Simulation summary

Calculations on wurtzite GaN with Sc on 33.3% of the cation sites, with the dopants filling adjacent basal planes in turn (stress-free, Ga32Sc16N48 cell) with r²SCAN+rVV10 yield an effective coordination number around Sc of 4.0, a mean bond length of scandium atoms of 2.052 Å, an effective coordination number around Ga of 4.0, a mean bond length of gallium atoms of 1.971 Å, an effective coordination number around N of 3.9 and a mean bond length of nitrogen atoms of 1.995 Å.
Calculations on the reaction Mo(CH2CHCH2)* + O* → Mo(CH2CHCH)* + OH* on Mo(110) with rev-vdW-DF2 (remark: this method puts whole depositions too far uphill) yield an energy change of the surface reaction, each species adsorbed on its own of 0.88 eV.
Calculations on the product complex of the gas-phase protolysis Mo(CH2CHCH2)Cp(CO)2 + N2H4 → Mo(CH2CHCH2)(NH2NH)(CO)2 + CpH (singlet spin state) with ωB97X-D3(BJ) yield a r_Mo–C (bond cleaved in the reaction) of 2.54 Å, a Mayer bond order of the Mo–C bond broken in the reaction of 0.71, a r_H–N (bond cleaved in the reaction) of 2.29 Å, a Mayer bond order of the H–N bond broken in the reaction of 0.00, a Mo-N internuclear distance for the bond formed in going from reactants to products of 2.12 Å and a Mayer bond order (MBO) of the Mo–N bond created during the reaction of 1.33.
Calculations on In at the Sb position in orthorhombic antimony triselenide in Pnma, orthorhombic (Wyckoff 4c, CN = 5 (Se), d_avg = 2.84 Å, μi = μi(elemental phase)) with rev-vdW-DF2 with HSE06 band edges (remark: not checked against measurements) yield a formation energy for EF in the middle of the band gap of -0.21 eV and a most stable charge state with the Fermi level at midgap of 0.00 e.
Calculations on the gas-phase dissociation TaCl(NMe2) → Ta(NMe2) + Cl with ωB97M-V//ωB97X-D3(BJ) (remark: not checked against measurements; a ground state's spin is unsure; spin-contaminated) yield a bond dissociation energy at 0 K of 5.06 eV.
Calculations on the 180° domain wall on (11-20) in wurtzite Al0.750Sc0.250N (the armchair inversion boundary, one random arrangement of 240 sites) with PBEsol on r²SCAN+rVV10 geometries (remark: not checked against measurements) yield a domain wall energy density of 230 mJ/m² and an average activation energy per unit wall area for moving a flat domain wall by one step of 178 mJ/m².
Calculations on O interstitial in amorphous Ga-Zn-O (Ga:Zn = 1:5) (where at net charge 0 the defect is a peroxide dumbbell, its two O ends bound to Zn at 2.01/2.05/2.08 Å and 2.00/2.14 Å respectively) with HSE06 (relaxed in HSE06) (remark: a learned potential made the glass; not checked against measurements, and a related check on crystals missed; one site in one model; includes a lasting rearrangement of the glass; a lower form of another sort isn't counted) yield an effective electron–electron correlation energy U of -1.22 eV.
Calculations on a free-standing [101̄0] nanowire (d = 1.15 nm) of Ru (ruthenium metal) in P6₃/mmc, hexagonal (36 atoms in one repeat length) with PBEsol on rescaled r²SCAN geometries (remark: this method missed its lab check on elements' work functions) yield a WF of 4.56 eV.
With TASK, we obtain for a near-interface O dangling bond bonded to three Hf for a-HfO₂ on 1L-WS₂ (in the amorphous HfO₂, 1.5 Å away from interface 2) (remark: one site in one model; one charge is only metastable; the defect moves or rebonds away from this site; the same calculation in HSE06 missed its lab check) an ε(+1/0) − E_VBM (monolayer WS₂) of -0.01 eV and an ε(+1/-1) − E_VBM (monolayer WS₂) of -0.12 eV.
With ωB97M-V/SMD//B3LYP-D4, we obtain for aqueous-phase scission of the silicon–germanium bond in SiH(GeH₃)₂-GeH₃ (a molecular model for SiGe) by HF (with 3 extra explicit water molecules and 1 M etchant, via an associative route) (remark: this method missed its lab check; ωB97M-V's barriers for Ge and SiGe are far above those from measured etch rates) a Δ‡G at 25 °C (greatest increase from the reactants or any preceding local minimum) of 105.8 kJ/mol, a log10 of the Eyring rate constant per bond (s⁻¹) at 25 °C and 1 M etchant of -5.7 and a per-bond log_10(k_TST/L mol⁻¹ s⁻¹) at 25 °C in the dilute limit of -5.7.
With HSE06, we obtain for Cr at the Ga position in beta-gallium(III) oxide (charge +2, spin 1/2, on the Ga site with 4 O at a mean 1.84 Å, about Cs symmetry, nucleus: O with 1 Cr at 1.67 Å and 2 Ga at 2.14 to 2.15 Å, 1.67 Å from the atom with the most spin) an a_iso(¹⁷O) of -1.82 MHz, an anisotropic ¹⁷O hyperfine coupling constant b (A∥ = a + 2b) of -10.5 MHz, an eQV_zz/h at the ¹⁷O nucleus of 4.14 MHz, a quadrupole asymmetry parameter of 0.45, a Voronoi atomic spin population ρ of 0.001 electrons and a PAW-sphere p spin population of the atom of -0.007 electrons.
With r²SCAN+rVV10, we obtain for the band of the torsion of OH bonded to Hf (one mode per cell) at the reacting site before the step Hf-O-H* + HfCl4 → Hf-O-HfCl3* + HCl (earlier: HfCl4 binds at O-H and loses Cl as HCl, then H2O replaces the grafted group's Cl with OH, releasing HCl (three times)) on α-cristobalite SiO₂(101) with a single-silanol density of 4.9 nm⁻² (cell area 1.6 nm²) (remark: less sure, as it couples to atoms that were held) a contribution of the assigned motion to the band of 79 %.
Calculations on Si/Ti-terminated TiSi(210) with one Si atom 0.7 Å below the surface replaced by B (axes b < c < a) with rev-vdW-DF2 yield a vertical position of B above the clean surface's outermost atoms of -1.01 Å, a Δr(B) relative to the lattice site of 0.35 Å, a nearest B–Si separation of 2.17 Å, a nearest B–Ti separation of 2.47 Å, a Bader charge of the boron atom of -1.41 e and a maximal displacement magnitude among host atoms of 0.24 Å.
With r²SCAN, we obtain for interstitial Li at the antiphase boundary on (110) in SiC in F-43m (after sliding sideways from the ideal structure, charge +1) (remark: not checked against measurements) a segregation energy at the lowest-energy site in the fault (negative = bound) of 0.349 eV and a segregation energy at the lowest-energy site near the fault (negative = bound) of -0.036 eV.
With HSE06, we obtain for Pd in an interstitial position in HfZrO₄ (HZO) in Pc, monoclinic (ordered alloy, at the energy minimum of the migration path) (remark: a rival form or path lies close; not checked against measurements) an Ω_rel for q = +2 with EF at the valence-band maximum of 19.0 Å^3 and a relaxation volume ΔV_rel of the +2 charge state, Fermi energy at the conduction band edge of 22.5 Å^3.
Calculations on polar orthorhombic (Pca21) HfO2 with Mg on 3.12% of the cation sites and compensating vacancies on 1.56% of the O sites ((001) film at +3% biaxial strain, one quasi-random Hf31MgO63 cell, uniform polarization reversal through the tetragonal structure) with r²SCAN+rVV10 (remark: not checked against measurements; the tetragonal structure is no minimum here, so the path may pass by others) yield an energy offset of the reversed-polarization state from the starting state, without dopant migration of 8.8 meV per formula unit and a c-axis spontaneous polarization, half the polarization change on switching of 37.9 μC cm⁻².
Calculations on the reaction AlH2(acac)* → AlH(acac)* + H* on Al-terminated θ-CuAl2(001) (acac: acetylacetonate) with harmonic transition-state theory on optB88-vdW//rev-vdW-DF2 (remark: the same calculation in rev-vdW-DF2 missed its lab check on barriers; the surface itself rearranges) yield a lg(k_fwd/s⁻¹) at 200 °C of 4.8, a lg(k_fwd/s⁻¹) at 300 °C of 6.3, a lg(k_fwd/s⁻¹) at 400 °C of 7.3 and a log₁₀(k_−1/s⁻¹), reverse step, per site with θ = 1 for each reacting adsorbate, T = 300 °C of 6.7.
Calculations on the ring-opening step cyclo[CCHCHCHCH]* -> CHCHCHCHC* on the Co(0001) surface with r²SCAN+rVV10//rev-vdW-DF2 (remark: the same calculation in rev-vdW-DF2 missed its lab check) yield a barrier height from the adsorbed reactant to the transition state of 0.42 eV.
With r²SCAN, we obtain for La+W co-substituted HfO₂ with the tetragonal P42/nmc structure (cation-site fractions: 12.5% La, 6.25% W) (no applied stress, one SQS realization with cell contents Hf₂₆La₄W₂O₆₄) (remark: not checked against measurements; the tetragonal cell is distorted, and is tetragonal only on average) a tr(ε∞)/3 of 4.72.
With rev-vdW-DF2, we obtain for F_Cu in Cu(100) (site depth 3.6 Å) (remark: this method missed its lab check on pure metals) a substitution energy of F for Cu (F referenced to gas-phase HF minus ½ H₂, Cu to solid Cu) of 1.90 eV and a segregation energy relative to the equivalent site 5.4 Å below the surface (negative if this site is favored) of 0.06 eV.
Calculations on B2H6 adsorbed on bare MgO(100) (coverage 0.71 per nm², reacted: 1 of its B on 2 Mg and 1 O, rearranged, and in the adsorbate 1 B-H bond opened) with ωB97M-V//r²SCAN+rVV10 (remark: not checked against measurements; other products may be lower) yield an E_ads for reactive adsorption from the gas phase (negative if exothermic) of -1.22 eV.
Calculations on the elementary step BCl₃* + * → BCl₂* + Cl* on W(110) with harmonic transition-state theory on RPBE//rev-vdW-DF2 yield a lg(k_fwd/s⁻¹) at 200 °C of 11.8, a lg(k_fwd/s⁻¹) at 300 °C of 12.1, a lg(k_fwd/s⁻¹) at 400 °C of 12.2, a log₁₀(k_−1/s⁻¹), reverse step, per site with θ = 1 for each reacting adsorbate, T = 300 °C of 4.8 and a log10 of the reaction probability per gas-surface collision at 300 °C of 0.0.
With r²SCAN ΔSCF on r²SCAN+rVV10 geometries, we obtain for an N atom (in H6NSi2; bonded to 2 Si, and to Hf of the surface) of reacted trisilylamine (split into SiH3 (on O) and H6NSi2 (on Hf)) on bare m-HfO₂(1̄11) surface (at a coverage of 0.76/nm²) (remark: not checked against measurements; other products may be lower) a N 1s BE shift from N with 3 bonded Si neighbors in SiH₃(NSi₂H₆) vapor of -1.96 eV, a N 1s initial-state shift vs. N bound to 3 Si in SiH₃(NSi₂H₆)(g) of -0.41 eV and a N 1s BE shift due to final-state effects, referenced to N with 3 bonded Si neighbors in SiH₃(NSi₂H₆) vapor of -1.55 eV.
With RPBE//r²SCAN+rVV10, we obtain for the reaction SiH2Cl2(g) → SiHCl2* + H* (dissociative adsorption) at the two atoms of one dimer (bare Ge and bare Ge) on clean Si(001)-2×1, with its top layer of Ge (2.36 nm² cell) (remark: r2SCAN+rVV10 missed its lab check on barriers) an activation energy from the adsorbed state of 0.65 eV, an ETS relative to separated reactants of 0.80 eV, a reverse reaction barrier of 1.58 eV and a ΔE‡_overall, largest rise from any state to a subsequent one of 0.80 eV.
With PBE0-D3(BJ), we obtain for the gas-phase reaction MoI4 + NH3 → MoI3(NH2) + HI (remark: not checked against measurements) a reaction enthalpy change, ΔH_rxn (298 K) of 63.9 kJ/mol and an entropy of reaction at 298 K and 1 bar of 27 J/(mol K).
With RPBE//rev-vdW-DF2, we obtain for the reaction AlH(CH3)2* + ScI3* → AlH(CH3)2I* + ScI2* on Al/Sc-terminated Al3Sc(111) (remark: this method puts whole depositions too far uphill) an energy change of the surface reaction, each species adsorbed on its own of 0.82 eV.
With r²SCAN-D4//PBE0-D3(BJ), we obtain for the gas-phase reaction YCl3 + H2O → YCl2(OH) + HCl (remark: not checked against measurements) a reaction enthalpy change, ΔH_rxn (298 K) of 38.1 kJ/mol.
Calculations on an I atom (bonded to Ti; accepting an H bond from N; one of 4 alike) of intact adsorbed TiI4 on β-Si3N4(0001) with 6.0 NH2 and 6.0 NH per nm² (coverage 0.67 per nm²) with r²SCAN+rVV10 (remark: a bond of the surface opens) yield a bond length d(I-Ti) of 2.69 Å, an acceptor···H separation in the H bond accepted from N–H of 2.66 Å and a height along the surface normal, measured from the adsorbate-free slab's topmost heavy atom of 3.1 Å.
Calculations on the wet-etch step in which aqueous HF₂⁻ breaks the Zr-O bond of the ZrO₂ cluster model Zr(OH)₂F-OZr(OH)₃ (3 additional explicit water molecules, 1 M etchant, pathway in which the metal first binds the incoming group) with ωB97M-V/C-PCM//B3LYP-D4 (remark: this method missed its lab check; includes the metal's uptake of water; the metal may hold too few waters; forms with a further bridge, which can be much lower, were left out) yield a ΔG of the reactant complex vs. separated reactants (25 °C) of -88.0 kJ/mol, a ΔG‡(TS1) vs. separated reactants (Zr–F formation, 25 °C) of -84.2 kJ/mol, a free energy of intermediate 1 (bond not yet cleaved, new ligand other than water bound to the metal) at 25 °C with respect to the separated reactants of -178.4 kJ/mol, a ΔG of TS2 vs. separated reactants (Zr–F formation, 25 °C) of -127.5 kJ/mol, a ΔG(separated reactants → Int2) at 25 °C, with the bond still intact and a new ligand other than water on the metal of -218.2 kJ/mol and a ΔG‡ for Zr-O bond cleavage via TS3 measured from the separated reactants at 25 °C of -147.8 kJ/mol.
With ωB97M-V//ωB97X-D3(BJ), we obtain for gaseous Ru(acac)2(CO) (name: bis(acetylacetonato)(carbonyl)ruthenium) (remark: not checked against measurements; spin-contaminated) a vertical detachment energy of the anion of 1.98 eV.
Calculations on the gas-phase dissociative ionization e⁻ + Cu(OMe)2 → Cu(OMe)⁺ + OCH3 + 2 e⁻ with r²SCAN-D4//ωB97X-D3(BJ) (remark: not checked against measurements) yield a 0 K thermochemical threshold energy of 11.29 eV.
With r²SCAN, we obtain for a Ga atom (neighbours O at 1.81, 1.83 and 1.84 Å; H at 1.62 Å; nearest metal Zn at 3.03 Å; 1.62 Å from the defect) at an O vacancy holding one H (charge +1; as H on metal; the missing O was bonded to 1 In, 1 Ga and 2 Zn; nearest metals Ga at 1.9 Å, Zn at 2.0 Å, In at 2.1 Å, Zn at 2.6 Å and Ga at 3.5 Å) in a-InGaZnO₄ (cooling rate 270 K/ps) (remark: such values missed their lab check; a learned potential made the glass) a ⁷¹Ga quadrupolar coupling constant C_Q of -7.4 MHz and a η (EFG) of 0.77.